First-principles data

Formula; Symmetry; Case; Method; Remark; Result
beryllium and hafnium co-doped AlN, rocksalt phase, at 16.7% and 16.7% of the cation sites, respectively; -; no applied stress, one SQS realization with cell contents Al32Be8Hf8N48; PBEsol; the same calculation in r2SCAN+rVV10 missed its lab check; energy relative to the wurtzite phase 149.5 meV per formula unit
reaction HfHF2(g) + e⁻ → HfHF⁺(g) + F⁻(g) + e⁻; -; -; r²SCAN-D4//ωB97X-D3(BJ); not checked against measurements; thermodynamic threshold energy at 0 K 11.00 eV
amorphous SiO2 with 4.1 OH per nm²; -; reaction O-H* + Ru(EtCp)(NC4H4) → O-Ru(EtCp)* + pyrrole (Ru(EtCp)(NC4H4) = (ethylcyclopentadienyl)(pyrrolyl)ruthenium), 1.45 nm² cell; r²SCAN+rVV10; "not checked against measurements; one patch of a glass that a learned potential made; the slab has a lower form"; "reaction energy from the separated reactants to the adsorbed products -0.73 eV; E(separated products) − E(separated reactants) 0.75 eV; E(separated products) − E(separated reactants), with the surface annealed 0.55 eV; energy required to desorb the gaseous product 1.48 eV"
F interstitial at the asymmetric Σ75 (3 -4 0)/(2 -11 10) grain boundary in bcc Mo (52.2°); -; site 2 of 129, sorted from most to least stable with an ML potential, 0.67 solute atoms nm⁻²; PBEsol + Landauer transport; the same calculation in r2SCAN missed its lab check on pure metals' clean boundaries; "excess specific resistance relative to the clean boundary 0.036 fΩ m²; AR 0.942 fΩ m²; mean probability of electron backscattering into the (3 -4 0) grain for incidence from that grain 53.7 %; mean probability of electron backscattering into the (2 -11 10) grain for incidence from that grain 53.1 %; ballistic Landauer conductance per unit area 0.5666 ×10¹⁵ S/m²"
reaction Co(acac)3* → Co(CH3C(O)CHC(CH2)O)(acac)2* + H* on Co/Si-terminated CoSi(100); -; acac: acetylacetonate; RPBE//rev-vdW-DF2; -; ETS − E(gas-phase reactant) 1.80 eV
amorphous HfO2 film surface with an areal OH density of 6.7/nm²; -; "reaction O-H* + HfCp(NMe2)3 → O-Hf(C5H5)(NMe2)2* + HNMe2 (HfCp(NMe2)3 = (cyclopentadienyl)tris(dimethylamido)hafnium) at a full inhibitor layer of 1,3-dimethylimidazol-2-ylidene (bound by IMe + H* → C5H9N2*; 0.8 per nm²), A = 1.19 nm² per cell"; r²SCAN+rVV10; one patch of a glass that a learned potential made; "Bader net atomic charge of the reacting H at the saddle point 0.56 e; Bader net atomic charge of the reacting Hf at the saddle point 2.46 e; Bader net atomic charge of the reacting N at the saddle point -1.22 e"
gas-phase reaction Ga(Me-amd)3 + H2O → Ga(OH)(Me-amd)2 + HMe-amd; -; Me-amd: N,N'-dimethylacetamidinato; ωB97M(2)//PBE0-D3(BJ); not checked against measurements; molar enthalpy of reaction, Δ_rH_m, at 298 K 2.4 kJ mol⁻¹
gas-phase reaction Si(nBu)(OMe)3 → Si(OMe)3 + nBu; -; -; a collision-limit estimate on ωB97M(2)//PBE0-D3(BJ); not checked against measurements; "upper-bound log10 k(p→∞) at 200 °C, with k in s⁻¹ -23.3; upper-bound log10 k(p→∞) at 300 °C, with k in s⁻¹ -15.6; upper-bound log10 k(p→∞) at 400 °C, with k in s⁻¹ -10.2"
non-crystalline Ga-Zn oxide of metal composition Ga:Zn = 5:1; -; "O atom (bonded to 3 Ga; 3.40 Å from the defect) at interstitial H (charge -1; as H on metal; nearest metals Ga at 1.5 Å, Ga at 2.0 Å, Ga at 3.2 Å, Zn at 3.3 Å and Ga at 3.6 Å)"; HSE06 on r²SCAN geometries; "such values missed their lab check; a learned potential made the glass; usually not the lowest form at this charge; includes a lasting rearrangement of the glass"; oxygen-17 quadrupolar coupling C_Q 4.09 MHz
InN; P63mc, no. 186; substitutional S on the N site at the (10-10) IDB*, charge state +1; r²SCAN; -; "Bader charge on S at the site closest to the fault plane -1.08 e; dNN(S), site closest to fault plane 2.463 Å; Q_Bader(S), far from the fault -1.06 e; shortest bond length of S in the bulk-like region away from the fault 2.487 Å"
Sn-doped GaAs (F-43m, 3.4×10²⁰ cm⁻³, 1.56% of Ga sites substituted); -; neutral dopants arranged periodically, fixed undoped r2SCAN cell, without spin-orbit interaction; r²SCAN; the same calculation in HSE06 missed its lab check; calculated Δ(EC − EV) on doping for the host-like band edges -0.020 eV
TiO2 in the rutile structure with Mg on 1 of the Ti sites and 1 O site left vacant in 8 formula units; -; fully strained single-domain (101) epilayer on SnO2, lowest-energy configuration sampled, SG P1, axes as in ideal rutile, at 0 K and constant strain; LDA; "the same calculation in r2SCAN+rVV10 missed its lab check; for one orientation of the dopants; seems to include a switch that may be irreversible; the cell is polar, so this may be a frozen ferroelectric's response; undoped rutile TiO2 comes out much too soft"; "cross-plane relative permittivity εr from the D–E chord between ±1 MV/cm 125; induced out-of-plane polarisation at a field of 1 MV/cm, in the stiffer sense 8.03 μC cm⁻²; stored energy density at an out-of-plane field of 1 MV/cm in the stiffer direction 3.75 J/cm³"
5-layer stack of BN in Ab Bc Cb Ac Cb stacking; -; site order: bottom to top, uppercase = anion; HSE06 on r²SCAN+rVV10 geometries; not checked against measurements; "absolute K-point VBM position (referenced to the vacuum above) -6.514 eV; layer-resolved VBM weight (layer 1, numbered bottom to top) 100 %; layer-resolved VBM weight (layer 2, numbered bottom to top) 0.00 %; layer-resolved VBM weight (layer 3, numbered bottom to top) 0.00 %; layer-resolved VBM weight (layer 4, numbered bottom to top) 0.00 %; layer-resolved VBM weight (layer 5, numbered bottom to top) 0.00 %"
MoH adsorbed on Si-terminated Mo5Si3(110); -; -; rev-vdW-DF2; -; "net Bader charge of the adsorbate -0.20 e; ΔΦ upon adsorption (1 adsorbate per 1.01 nm²) -0.37 eV; highest harmonic vibrational frequency of the adsorbate 1363 1/cm"
zircon-type HfSiO4; -; H_i–H_i pair, charge state 0, C2 symmetry; RPBE at r²SCAN's lattice; -; bond length r(H–H) in the defect center 0.736 Å
CH3NC(CH3)NC adsorbed on Rh(111); -; -; rev-vdW-DF2; -; "net Bader charge of the adsorbate -0.38 e; ΔΦ upon adsorption (1 adsorbate per 1.01 nm²) -0.93 eV; highest harmonic vibrational frequency of the adsorbate 3069 1/cm"
thermal ALD of Al3Ti on Al-terminated Al3Ti(110) from TiI4, then Al(C2H5)3; -; doses: 10 Pa for 2 s then 100 Pa for 10 s, with 5 s purges; a mean-field microkinetic model on RPBE//rev-vdW-DF2 (worse than guessing on published processes); "this model missed its lab check; saturation is unsure, as dense layers rebuild the surface; no growth of Al3Ti, with solid TiH2 favoured; that may be false, as this functional puts deposition too far uphill; the cycles swing, perhaps falsely, and their mean is taken"; "net growth per cycle (GPC) of Al at 100 °C -0.13 atoms/nm²; net growth per cycle (GPC) of Ti at 100 °C -0.043 atoms/nm²"
Ag(111) under 1.5% of biaxial compression; -; -; RPBE; -; E_vac − EF 4.27 eV
wurtzite AlN; P63mc; Bi on Al's site, neutral, averaged over directions; PBEsol (partly with r²SCAN force constants) + T-matrix and Boltzmann transport; the same calculation in r2SCAN missed its lab check; "lattice thermal conductivity at 300 K for a defect concentration of 1 × 10¹⁷ cm⁻³ 308 W/(m·K); lattice component of the thermal conductivity at 300 K with 1 × 10¹⁸ defects per cm³ 288 W/(m·K); lattice thermal conductivity (LTC) with 1 × 10^19 defects/cm^3 at T = 300 K 218 W/(m·K); lattice thermal conductivity at 300 K for a defect concentration of 1 × 10²⁰ cm⁻³ 89.3 W/(m·K); lattice part of the thermal conductivity at 300 K with 1 × 10²¹ defects per cm³ 20.1 W/(m·K)"
Fe-doped polar orthorhombic Hf0.5Zr0.5O2 (Pca2₁) with Fe on 12.5% of cation sites and charge-compensating vacancies on 3.12% of O sites; -; all stresses relaxed to zero, one SQS model Hf14Zr14Fe4O62, homogeneous (not domain-wall) switching with polar and spacer layers swapped; r²SCAN; "the same calculation in r2SCAN+rVV10 missed its lab check; an electronic state is unsure; real films switch at far lower fields"; "ideal coercive field from the steepest point of the switching energy profile, forward 14.7 MV/cm; intrinsic coercive field from max. dE/dP along the path, backward switching 8.9 MV/cm"
protonolysis reaction WF6(g) + H2O2(g) → W(OOH)F5(g) + HF(g); -; -; ωB97X-D3(BJ); -; "newly formed W–O bond distance in product 1 1.94 Å; Mayer bond order of the first product's new tungsten–oxygen bond 1.40; Hirshfeld partial charge on the W atom of the first product 0.90 e; new H–F bond length in the second product 0.93 Å; Mayer bond order of the new H-F bond in the second product 0.97"
single hydrogen atom at an oxygen vacancy site in amorphous In-Ga-Zn oxide, cation ratio In:Ga:Zn = 2:1:2; -; -; DD-PBE0; "a learned potential made the glass; not checked against measurements"; σ of the lowest single-hop Em over sites (H transfer from metal to metal, charge +1) 0.88 eV
Ge-doped 4H-SiC (P6₃mc, 1.3×10²¹ cm⁻³, 2.78% of C sites substituted); -; dopants: neutral and periodic, site: quasi-cubic, neighbors: 4 Si, lattice: undoped r2SCAN, site symmetry: 3m, SOC: off; HSE06 on r²SCAN geometries; "not checked against measurements; another form is close in energy, and other methods may prefer it"; "doping-induced shift of the lowest level of the split conduction band edge -0.006 eV; spectral weight carried by the lowest level arising from the conduction-band-edge splitting 81 %; energy shift on doping of the second-lowest component of the split conduction band minimum 0.106 eV; CB-edge spectral weight in the 2nd-lowest split level 15 %"
reorganized amorphous Ta2O5 surface with OH termination after HF adsorption to a coverage of 4.7 nm⁻²; -; surface area of 1.27 nm² per cell; r²SCAN+rVV10; "a rebuilt layer, which a real surface needn't reach; from a provisional projection; one patch of a glass that a learned potential made"; "mean H-O ICOHP for added hydrogen bonded to 1 O -9.23 eV; ⟨ICOBI⟩(H–O), added H, CN_O = 1 0.75"
polar orthorhombic (Pca21) Hf0.5Zr0.5O2 with Ti on 6.25% of the cation sites; -; (001)-oriented film at -1% epitaxial strain, biaxial, one Hf15Zr15Ti2O64 special quasirandom structure, uniform switching in which polar layers become spacers and vice versa; r²SCAN+rVV10; not checked against measurements; "polarization switching barrier 64.2 meV per formula unit; energy difference between the reversed and initial states at fixed dopant positions 0.1 meV per formula unit; spontaneous polarization Ps (half the switched charge along c) 57.6 μC cm⁻²"
the reaction cyclo[CH2CH2CH2CH2CH2CH2]* → cyclo[CH2CH2CH2CH2CH2CH]* + H* on N/Ti-terminated TiN(100); -; -; RPBE//rev-vdW-DF2; -; ETS − E(gas-phase reactant) 2.21 eV
Al0.83Sc0.17N in the wurtzite structure with 4.17% of its cations and 4.17% of its nitrogen atoms removed to form compensating vacancies; -; no applied stress, one SQS realization with cell contents Al38Sc8N46; HSE06; -; piezoelectrically stiffened longitudinal sound velocity along the c axis 8.92 km/s
(Y, Sc)-codoped HfO2 in the antipolar Pbca structure (6.25% and 6.25% cation substitution, respectively, with compensating vacancies at 3.12% of O sites); -; no applied stress, one SQS realization with cell contents Hf28Y2Sc2O62; HSE06 on r²SCAN+rVV10 geometries; not checked against measurements; "highest occupied level relative to that of the polar Pca2_1 phase, aligned at the anions -0.12 eV; CBM relative to the polar Pca21 phase's CBM, anion-aligned 0.28 eV"
amorphous In-Ga-Zn-O (In:Ga:Zn = 1:2:1); -; "O atom (bonded to 2 In, 1 Ga and 1 Zn; to 2 In and 1 Ga without the defect; 3.93 Å from the defect) at an O vacancy holding two H (charge +2; as one H on metal and a hydroxyl; the missing O was bonded to 2 In, 1 Ga and 1 Zn; nearest metals Zn at 2.0 Å, Ga at 2.1 Å, In at 2.5 Å, In at 2.9 Å and Ga at 3.2 Å)"; HSE06 on r²SCAN geometries; "such values missed their lab check; a learned potential made the glass"; oxygen-17 quadrupolar coupling C_Q 4.03 MHz
gaseous [InMe2(SH)]2; -; -; PBE0-D3(BJ); -; "μ 0.02 D; HOMO level -7.22 eV; calculated ΔE_HOMO-LUMO 6.53 eV; ZPE 425.7 kJ mol⁻¹; molar entropy under standard conditions of pressure, 298 K 572 J/(mol K); harmonic frequency of the strongest IR band 735 1/cm"
amorphous In-Ga-Zn-O (In:Ga:Zn = 1:4:1); -; O atom (neighbours Ga at 1.89 Å (which has 4 O), Ga at 1.93 Å (4 O), Ga at 1.93 Å (4 O)), quenched, defect-free, sample ID 1; LAK ΔSCF on r²SCAN geometries; "not checked against measurements; a learned potential made the glass"; oxygen 1s core-level binding energy minus its mean value in the film without defects 1.00 eV
diffusion of C in bulk bcc Nb; -; -; PBEsol; the same calculation in r2SCAN missed its lab check; "relative energy of substitutional C, referenced to the most stable C state there 2.82 eV; relative energy of interstitial C, referenced to the most stable C state there 0.00 eV"